## BiSeO in I4/mmm
r2SCAN results
minimum optical phonon frequency ω_min at the Γ point (imaginary modes negative): 50.70 cm^-1

## tetragonal MnFe2Pt3 in No. 123
vdW-DF-C09 results
remark: not the ground state
magnetic moment: 1.82 μB per atom

## K2AlGaTe4 in I-42m
LDA results
m_h* (harmonic average over directions): 0.538 mₑ
modulus of rigidity (Hill average): 16.10 GPa
modulus of elasticity (Hill average): 39.84 GPa
elastic stiffness constant C11: 40.89 GPa
elastic stiffness constant C12: 16.87 GPa

## orthorhombic In2SnO5 in No. 63
PBEsol results
formation energy: -1.63 eV atom⁻¹